Calculated properties

When Sr2BiV3O11 in #2 is calculated with r2SCAN, the ⟨q_Bader⟩(Sr) is 1.69 e, the ⟨q_Bader⟩(Bi) is 2.10 e, the ⟨q_Bader⟩(V) is 2.25 e and the ⟨q_Bader⟩(O) is -1.11 e.
When CaZrF6 in Cmme is calculated with r2SCAN, the ⟨q_Bader⟩(Ca) is 1.74 e, the ⟨q_Bader⟩(Zr) is 2.90 e and the ⟨q_Bader⟩(F) is -0.77 e.
We ran r²SCAN+rVV10 on C17H15ClO2 in P21 and found that its ⟨q_Bader⟩(C) is 0.10 e, its ⟨q_Bader⟩(H) is 0.06 e, its ⟨q_Bader⟩(O) is -1.18 e and its ⟨q_Bader⟩(Cl) is -0.25 e.
We ran r²SCAN+rVV10 on MgGe2Te3 in #71 and found that its ⟨q_Bader⟩(Mg) is 1.62 e, its ⟨q_Bader⟩(Ge) is 0.47 e and its ⟨q_Bader⟩(Te) is -0.85 e.
We ran r2SCAN on La2Pd5Si in #107 and found that its ⟨q_Bader⟩(La) is 1.63 e, its ⟨q_Bader⟩(Pd) is -0.78 e and its ⟨q_Bader⟩(Si) is 0.65 e.
We ran r2SCAN on Ca4Rh2Ag in #139 and found that its ⟨q_Bader⟩(Ca) is 1.26 e, its ⟨q_Bader⟩(Rh) is -1.84 e and its ⟨q_Bader⟩(Ag) is -1.36 e.
We ran r2SCAN on SrIrIn5 in #123 and found that its ⟨q_Bader⟩(Sr) is 1.23 e, its ⟨q_Bader⟩(Ir) is -1.36 e and its ⟨q_Bader⟩(In) is 0.03 e.
When Cs2TiPo3O12 in #166 is calculated with r2SCAN, the ⟨q_Bader⟩(Cs) is 0.92 e, the ⟨q_Bader⟩(Ti) is 2.38 e, the ⟨q_Bader⟩(Po) is 3.04 e and the ⟨q_Bader⟩(O) is -1.11 e.
We ran r2SCAN on Ti3V2P3 in #193 and found that its ⟨q_Bader⟩(Ti) is 1.23 e, its ⟨q_Bader⟩(V) is 0.86 e and its ⟨q_Bader⟩(P) is -1.80 e.
When LaY2Al6 in #191 is calculated with r2SCAN, the ⟨q_Bader⟩(La) is 1.12 e, the ⟨q_Bader⟩(Y) is 1.47 e and the ⟨q_Bader⟩(Al) is -0.68 e.
When AgZn3 in #44 is calculated with r2SCAN, the ⟨q_Bader⟩(Ag) is -0.31 e and the ⟨q_Bader⟩(Zn) is 0.10 e.
When Nb6GaGe in Pm-3 is calculated with r2SCAN, the ⟨q_Bader⟩(Nb) is 0.34 e, the ⟨q_Bader⟩(Ga) is -0.88 e and the ⟨q_Bader⟩(Ge) is -1.17 e.